Crystal & Symmetry & Case & Functional & Band gap calculated with the PBEsol functional [eV] \\
\hline
BiSbTe & P3m1 & compare: elements & GGA-PBEsol & 0.00 \\